Computed values

formula & symmetry & theory & result & lab value \\
\hline
Ba₃TaN₃Cl₂ & #185 & r2SCAN shifted to the HSE06 gap & refractive index at long wavelengths 2.12; electronic permittivity 4.51; refractive index at 589 nm 2.21; birefringence at long wavelengths 0.066; birefringence at 589 nm 0.069; Abbe number 16 & - \\
Rb₂SnCl₄F₂ & #12 & r2SCAN+rVV10 shifted to the HSE06 gap & refractive index at long wavelengths 1.66; electronic permittivity 2.76; refractive index at 589 nm 1.68; birefringence at long wavelengths 0.089; birefringence at 589 nm 0.099; Abbe number 46 & - \\
MgCoTeO6 & P312 & r2SCAN+U shifted to the HSE06 gap & refractive index at long wavelengths 2.23; electronic permittivity 4.98; refractive index at 589 nm 2.39; birefringence at long wavelengths 0.250; birefringence at 589 nm 0.320; onset of direct absorption at 1 per μm 2.79 eV & - \\
AcBeZrN3 & P21/m & r2SCAN shifted to the HSE06 gap & refractive index at long wavelengths 2.69; electronic permittivity 7.23; refractive index at 589 nm 2.99; birefringence at long wavelengths 0.128; birefringence at 589 nm 0.330; onset of direct absorption at 1 per μm 1.70 eV & - \\
BaAg₄Se₃ & #63 & r2SCAN shifted to the HSE06 gap & refractive index at long wavelengths 3.00; electronic permittivity 8.99; refractive index at 589 nm 3.28; birefringence at long wavelengths 0.163; birefringence at 589 nm 0.202; onset of direct absorption at 1 per μm 0.88 eV & - \\
LiBeN2H5F4 & Pna21 & r2SCAN shifted to the HSE06 gap & refractive index at long wavelengths 1.41; electronic permittivity 1.99; refractive index at 589 nm 1.42; birefringence at long wavelengths 0.009; birefringence at 589 nm 0.009; Abbe number 100 & refractive index = 1.4061 (single crystal, at 468 nm, least principal value) \\
K3GaH6 & Cmc21 & r2SCAN shifted to the HSE06 gap & refractive index at long wavelengths 1.64; electronic permittivity 2.70; refractive index at 589 nm 1.68; birefringence at long wavelengths 0.004; birefringence at 589 nm 0.006; Abbe number 23 & - \\
TlAlO₂ & #227 & r2SCAN shifted to the HSE06 gap & refractive index at long wavelengths 2.13; electronic permittivity 4.55; refractive index at 589 nm 2.23; Abbe number 15; onset of direct absorption at 1 per μm 3.71 eV; calculated onset above band gap 0.27 eV & - \\
PbMg3Cl8 & R-3m & r2SCAN+rVV10 shifted to the HSE06 gap & refractive index at long wavelengths 1.81; electronic permittivity 3.28; refractive index at 589 nm 1.85; birefringence at long wavelengths 0.066; birefringence at 589 nm 0.072; Abbe number 34 & - \\
Na2LiIrO4 & P2/m & r2SCAN shifted to the HSE06 gap & refractive index at long wavelengths 2.21; electronic permittivity 4.88; refractive index at 589 nm 2.42; birefringence at long wavelengths 0.552; birefringence at 589 nm 0.787; onset of direct absorption at 1 per μm 2.46 eV & - \\
Mg₂CrTaO₆ & #11 & r2SCAN+U shifted to the HSE06 gap & refractive index at long wavelengths 2.05; electronic permittivity 4.22; refractive index at 589 nm 2.10; birefringence at long wavelengths 0.038; birefringence at 589 nm 0.042; Abbe number 31 & - \\
C₂₆H₂₀N₆ & #2 & r2SCAN+rVV10 shifted to the HSE06 gap & refractive index at long wavelengths 1.93; electronic permittivity 3.71; refractive index at 589 nm 1.73; birefringence at long wavelengths 0.416; birefringence at 589 nm 0.835; onset of direct absorption at 1 per μm 1.74 eV & - \\
ZnSbF₅ & #14 & r2SCAN shifted to the HSE06 gap & refractive index at long wavelengths 1.65; electronic permittivity 2.71; refractive index at 589 nm 1.67; birefringence at long wavelengths 0.050; birefringence at 589 nm 0.054; Abbe number 39 & - \\
Ba₄CaZr₅O₁₅ & #121 & r2SCAN shifted to the HSE06 gap & refractive index at long wavelengths 2.03; electronic permittivity 4.13; refractive index at 589 nm 2.07; birefringence at long wavelengths 0.013; birefringence at 589 nm 0.015; Abbe number 36 & - \\
Li₆PbI₈ & #225 & r2SCAN shifted to the HSE06 gap + SOC & refractive index at long wavelengths 2.17; electronic permittivity 4.69; refractive index at 589 nm 2.28; Abbe number 12; onset of direct absorption at 1 per μm 3.51 eV; calculated onset above band gap 0.42 eV & - \\
Tl₂MnAuBr₆ & #1 & r2SCAN+U+rVV10 shifted to the HSE06 gap & refractive index at long wavelengths 2.85; electronic permittivity 8.11; refractive index at 589 nm 1.98; birefringence at long wavelengths 0.737; birefringence at 589 nm 0.491; onset of direct absorption at 1 per μm 0.78 eV & - \\
Ni4AmO8 & C2/m & r2SCAN+U shifted to the HSE06 gap & refractive index at long wavelengths 2.72; electronic permittivity 7.42; refractive index at 589 nm 3.08; birefringence at long wavelengths 0.251; birefringence at 589 nm 0.654; onset of direct absorption at 1 per μm 1.70 eV & - \\
BaSr(SO₃)₂ & #15 & r2SCAN shifted to the HSE06 gap & refractive index at long wavelengths 1.72; electronic permittivity 2.97; refractive index at 589 nm 1.74; birefringence at long wavelengths 0.095; birefringence at 589 nm 0.099; Abbe number 50 & - \\
C₈H₁₆N₂NiS₂ & #15 & r2SCAN+rVV10 shifted to the HSE06 gap & refractive index at long wavelengths 1.80; electronic permittivity 3.23; refractive index at 589 nm 1.83; birefringence at long wavelengths 0.128; birefringence at 589 nm 0.143; Abbe number 34 & - \\
NaGdTi₂O₆ & #31 & r2SCAN shifted to the HSE06 gap & refractive index at long wavelengths 2.24; electronic permittivity 5.00; refractive index at 589 nm 2.32; birefringence at long wavelengths 0.055; birefringence at 589 nm 0.064; Abbe number 20 & - \\
Na₄Ge₂Te₅ & #2 & r2SCAN+rVV10 shifted to the HSE06 gap & refractive index at long wavelengths 2.65; electronic permittivity 7.03; refractive index at 589 nm 3.31; birefringence at long wavelengths 0.323; birefringence at 589 nm 0.567; onset of direct absorption at 1 per μm 1.98 eV & - \\
p-dichlorobenzene (C₆H₄Cl₂) & #14 & r2SCAN+rVV10 shifted to the HSE06 gap & refractive index at long wavelengths 1.81; electronic permittivity 3.26; refractive index at 589 nm 1.85; birefringence at long wavelengths 0.319; birefringence at 589 nm 0.354; Abbe number 25 & - \\
SmNbO4 & C2/c & r2SCAN shifted to the HSE06 gap & refractive index at long wavelengths 2.09; electronic permittivity 4.37; refractive index at 589 nm 2.13; birefringence at long wavelengths 0.099; birefringence at 589 nm 0.109; Abbe number 36 & - \\
Cs₃ScAs₂ & #72 & r2SCAN+rVV10 shifted to the HSE06 gap & refractive index at long wavelengths 2.46; electronic permittivity 6.03; refractive index at 589 nm 3.04; birefringence at long wavelengths 0.141; birefringence at 589 nm 0.292; onset of direct absorption at 1 per μm 1.70 eV & - \\
Ba2HfTiO6 & P4mm & r2SCAN shifted to the HSE06 gap & refractive index at long wavelengths 2.10; electronic permittivity 4.41; refractive index at 589 nm 2.15; birefringence at long wavelengths 0.019; birefringence at 589 nm 0.025; Abbe number 31 & - \\
Bi2CuScSe5 & Cmc21 & r2SCAN+rVV10 shifted to the HSE06 gap & refractive index at long wavelengths 3.40; electronic permittivity 11.6; refractive index at 589 nm 4.30; birefringence at long wavelengths 0.078; birefringence at 589 nm 0.171; onset of direct absorption at 1 per μm 1.60 eV & - \\
PbP2O6 & P21/c & r2SCAN shifted to the HSE06 gap + SOC & refractive index at long wavelengths 1.75; electronic permittivity 3.06; refractive index at 589 nm 1.78; birefringence at long wavelengths 0.007; birefringence at 589 nm 0.008; Abbe number 41 & PbP2O6 (amorphous): refractive index = 1.772 (at 546.06 nm, melt-quenched glass) \\
C7H9NOS & P21/c & r2SCAN+rVV10 shifted to the HSE06 gap & refractive index at long wavelengths 1.76; electronic permittivity 3.08; refractive index at 589 nm 1.80; birefringence at long wavelengths 0.154; birefringence at 589 nm 0.170; Abbe number 26 & - \\
LaBi₃Mn₄O₁₂ & #6 & r2SCAN+U shifted to the HSE06 gap & refractive index at long wavelengths 2.57; electronic permittivity 6.61; refractive index at 589 nm 2.87; birefringence at long wavelengths 0.111; birefringence at 589 nm 0.222; onset of direct absorption at 1 per μm 2.18 eV & - \\
SnGe₂Se₃ & #156 & r2SCAN+rVV10 shifted to the HSE06 gap & refractive index at long wavelengths 5.20; electronic permittivity 27.0; refractive index at 589 nm 5.71; birefringence at long wavelengths 0.085; birefringence at 589 nm 0.393; onset of direct absorption at 1 per μm 0.49 eV & - \\
KNaPdCl6 & P312 & r2SCAN+rVV10 shifted to the HSE06 gap & refractive index at long wavelengths 1.91; electronic permittivity 3.64; refractive index at 589 nm 2.04; birefringence at long wavelengths 0.015; birefringence at 589 nm 0.027; Abbe number 7.2 & - \\
Na₂LiTlCl₄ & #63 & r2SCAN+rVV10 shifted to the HSE06 gap & refractive index at long wavelengths 1.75; electronic permittivity 3.08; refractive index at 589 nm 1.79; birefringence at long wavelengths 0.019; birefringence at 589 nm 0.020; Abbe number 31 & - \\